Compound & Symmetry & Case & Functional & Remark & 0–0 transition energy for hole capture starting from charge state -2 [eV] & Lattice relaxation energy for hole capture by the -2 charge state [eV] & Mean phonon energy E_ph for capture of a hole by the -2 charge state [meV] & HR factor S, lower limit (h⁺ capture, charge state -2) & Classical barrier for nonradiative hole capture in charge state -2 [eV] & Luminescence peak if a centre of charge -2 captures a hole radiatively [eV] \\
\hline
BaGeTeO6 & P-6c2, #188 & nickel on the tellurium site & r2SCAN with HSE06 band edges & further charges may be stable & 2.65 & 0.71 & 50 & 14.2 & 1.32 & 1.94 \\